Compound, Symmetry, System, Functional, Remark, Result
tetragonal (P42/nmc) Hf0.75Zr0.25O2 with Sc on 6.25% of the cation sites and compensating vacancies on 1.56% of the O sites, -, "stress-free, one quasi-random Hf23Zr7Sc2O63 cell", r2SCAN+rVV10, -, volume per cation site 32.92 Å³
wurtzite AlN, P63mc, "interstitial H, net spin 0 μB at charge +1 and 1 μB at charge 0, in a metastable form at charge 0", r2SCAN, one charge is never the lowest (negative U); this method missed its lab check, transition level above valence band (+1/0) 4.38 eV; transition level below conduction band (+1/0) 0.52 eV
the gas-phase dissociative electron attachment e⁻ + AsCl2(NHtBu) → AsCl(NHtBu)⁻ + Cl, -, -, B2GP-PLYP-D3(BJ)//ωB97X-D3(BJ), not checked against measurements, thermochemical threshold energy at 0 K 1.92 eV
Ru(cyclo[C(CHCH3)CHCHCHCHCH]) on the Ru(10-11) surface, -, -, optB88-vdW//rev-vdW-DF2, the same calculation in rev-vdW-DF2 missed its lab check, "formation energy (against Ru(s), CH4(g) and H2(g)) 5.82 eV"
"one Br atom on freestanding O-doped porous graphene (one C₆ ring removed, O substituting for the 6 rim atoms)", -, at the penetration transition state, rev-vdW-DF2 on r2SCAN+rVV10 geometries, -, net spin moment 0.83 μB
surface dissociation step CH3CH(CH3)NCHCH3* + * → CH3CH(CH3)NCCH3* + H* on Al/Ni-terminated NiAl(110), -, -, optB88-vdW//rev-vdW-DF2, not checked against measurements, reaction energy (each species adsorbed separately) -0.07 eV
bare W(110) slab, -, "(cyclopentadienyl)tris(dimethylamido)hafnium adsorbed on a full inhibitor layer of (dimethylamino)trimethylsilane (bound by SiMe3(NMe2) → SiC5H14N* + ½ H2; 2.0 per nm²), 1.48 nm² slab cell, gas phase at 10 Pa", transition-state theory on rev-vdW-DF2//r2SCAN+rVV10, not checked against measurements; with estimated vibrations, "log10 of the equilibrium fractional coverage by the intact molecule, ignoring reactions (250 °C) -10.3"
2H-MoS2, P63/mmc, Rh on Mo's site, HSE06, -, emission width at 300 K (electron capture at charge 0) 0.20 eV
SiH3(NiPr2) adsorbed on the clean C54 TiSi2(001) surface, -, molecularly adsorbed at 0.64 per nm², optB88-vdW, "the thin slab distorts; the surface is metastable, as it has a lower form; a bond of the surface opens", shortest bond from adsorbate Si to surface Ti 2.63 Å
amorphous SiO2 with 4.1 OH/nm², -, "reaction O-H* + HfCl4 → O-HfCl3* + HCl at a full inhibitor layer of trimethoxy(propyl)silane (bound by Si(nPr)(OMe)3 + H* → SiC5H13O2* + CH4O; 2.8 per nm²), less one molecule per cell,, supercell area of 1.45 nm²", HSE06-D3(BJ)//r2SCAN+rVV10, not checked against measurements; one patch of a glass that a learned potential made; the separated products may be too high; the slab has a lower form, reaction energy (from the separated reactants to the separated products) -0.94 eV
reaction of HF with Ga(OH)2(H2O)–PH2 (model compound for GaP) that cleaves the Ga–P linkage in aqueous solution, -, "4 additional explicit water molecules, 1 M etchant, alternative to the lowest pathway found, incoming group binds to the metal first", ωB97M-V/SMD//B3LYP-D4, "this method missed its lab check; the metal has fewer neighbors than in many solids, so may react far more easily than its film; the metal may hold too few waters; ωB97M-V's barriers on metals are below measured ones", Gibbs energy barrier at 25 °C (largest rise from the reactants or any minimum reached first) 76.0 kJ/mol
TiSi, "Pnma, orthorhombic", Al replacing Si, PBEsol + defect scattering theory, "not checked against measurements; only the initial slope, as a whole at.% may add far less", residual resistivity in the dilute limit (averaged over directions) 5.22 μΩ cm per at.%
aqueous [Co(HSO4)(H2O)5]⁺ ion, -, "octahedral, quartet, ligand bound by 1 sulfuryl O, protonated at sulfuryl O; ligand, in any protonation state: sulfate", B3LYP-D4/C-PCM with no outer waters, -, O-H bond length of the most positive H 0.973 Å; zero-point energy 400.5 kJ/mol; coordination number of Co 6
zinc blende GaAs, -, "N replacing As, charge 0, Td symmetry, local vibrational mode: the only one, 3-fold degenerate", RPBE at r2SCAN's lattice, -, "harmonic wavenumber (64-site cell, one k-point) 447 cm-1"
N in place of O at the 180° domain wall on (010) in polar orthorhombic (Pca21) Hf0.5Zr0.5O2, -, "with the tetragonal pattern kept and the polar layers in register, cations ordered in planes that alternate along c, at -2% biaxial strain across the polar axis, charge -1, defect at (0.25, 0.75, 0.25) of the non-polar parent's cell, 3-fold O site, one defect per 53 Å² of wall", PBEsol on r2SCAN+rVV10 geometries, "not checked against measurements; the periodic cell distorts the wall's potential step; uncorrected for its images' field, which can attract the wall", size of its energy difference between the two domains 0.071 eV
"SiMe3(NMe2) adsorbed on hydroxylated monoclinic HfO2(-111), with 2.3 terminal OH and 2.3 bridging OH per nm²", -, molecularly adsorbed at 0.76 per nm², r2SCAN+rVV10, -, net Bader charge on the adsorbate 0.07 e; vacuum level shift on adsorption -0.58 eV